First-principles data

Q: What does PET-MAD-S 1.6 (machine-learned potential) give for SnInCu<sub>3</sub>Pd<sub>4</sub> (space group Cm)?
A: The formation energy per atom is -0.32 eV atom⁻¹.

Task: estimate the r2SCAN+SOC result for SrLaCuSe3 (space group P21/m) (remark: doubtful: it includes the strain energy of another functional's geometry).
Answer: formation energy per atom -1.80 eV atom⁻¹

Task: estimate the PBEsol result for ZnAlGaSeTe3 (space group P1).
Answer: formation energy per atom -0.44 eV atom⁻¹

Task: estimate the r2SCAN+rVV10 result for Y<sub>2</sub>SSeH<sub>2</sub> (space group P-3m1).
Answer: formation energy per atom -1.77 eV atom⁻¹

Q: What does PET-OMat-S (machine-learned potential) give for Sc8Ir4ZnIn (space group C2/m)?
A: The formation energy per atom is -0.73 eV atom⁻¹.

Task: estimate the HSE06 result for Ag2MnCr2S6 (space group C2/m).
Answer: formation energy per atom -0.70 eV atom⁻¹

Task: estimate the r²SCAN result for ZnMn<sub>2</sub>C (space group R3m) (remark: doubtful).
Answer: formation energy per atom -0.10 eV atom⁻¹

Q: What does HSE06 give for FeCr<sub>2</sub> (space group Fmmm) (remark: doubtful: it includes the strain energy of another functional's geometry)?
A: The formation energy per atom is 0.82 eV atom⁻¹.

Q: What does r²SCAN give for SrPb3TiVO8 (space group Amm2)?
A: The formation energy per atom is -2.29 eV atom⁻¹.

Task: estimate the HSE06 result for Al<sub>6</sub>NiTi (space group C2).
Answer: formation energy per atom -0.32 eV atom⁻¹

Task: estimate the PET-OMAD-S (machine-learned potential) result for Sc<sub>2</sub>AgLiSe<sub>4</sub> (space group I-4).
Answer: formation energy per atom -1.17 eV atom⁻¹

Task: estimate the PET-OMAD-S (machine-learned potential) result for BaAs<sub>2</sub>P (space group C2/m).
Answer: formation energy per atom -0.64 eV atom⁻¹

Q: What does PET-OMat-S (machine-learned potential) give for Nb8Sn3AuC4 (space group Imm2)?
A: The formation energy per atom is -0.47 eV atom⁻¹.

Task: estimate the HSE06 result for MoW<sub>2</sub> (space group I4/mmm) (remark: doubtful: it includes the strain energy of another functional's geometry).
Answer: formation energy per atom 0.00 eV atom⁻¹

Task: estimate the vdW-DF2 result for ZnLiLa<sub>2</sub>Cd<sub>8</sub> (space group Pmm2) (remark: doubtful: it includes the strain energy of another functional's geometry).
Answer: formation energy per atom -0.22 eV atom⁻¹

Task: estimate the PBEsol result for a two-dimensional structure of CaOBr (space group C2/m) (1L) (remark: doubtful: it includes the strain energy of another functional's geometry).
Answer: formation energy per atom -2.13 eV atom⁻¹

Task: estimate the PET-OMat-S (machine-learned potential) result for VNbTi (space group P4/nmm).
Answer: formation energy per atom 0.06 eV atom⁻¹

Q: What does r²SCAN give for Ni<sub>3</sub>ZnMg<sub>4</sub>O<sub>8</sub> (space group P-6m2)?
A: The formation energy per atom is -2.00 eV atom⁻¹.

Task: estimate the r²SCAN result for RhAg5Au3 (space group Imm2).
Answer: formation energy per atom 0.02 eV atom⁻¹

Task: estimate the r2SCAN+D3(BJ)-ATM+SOC result for HgCd<sub>2</sub>S<sub>3</sub> (space group Cmc2<sub>1</sub>).
Answer: formation energy per atom -0.66 eV atom⁻¹

Task: estimate the AM05 result for NbZrHfN<sub>2</sub> (space group R3m) (remark: doubtful: it includes the strain energy of another functional's geometry).
Answer: formation energy per atom -1.57 eV atom⁻¹

Task: estimate the rev-vdW-DF2 result for Po<sub>6</sub>Bi<sub>4</sub>As<sub>2</sub>Se<sub>3</sub> (space group C2/m).
Answer: formation energy per atom -0.15 eV atom⁻¹

Q: What does SCAN+rVV10 give for Hf5Nb4C6 (space group P1) (remark: doubtful: it includes the strain energy of another functional's geometry)?
A: The formation energy per atom is -0.82 eV atom⁻¹.

Task: estimate the HSE06 result for Ti3SiC (space group Pnma) (remark: doubtful: it includes the strain energy of another functional's geometry).
Answer: formation energy per atom -0.92 eV atom⁻¹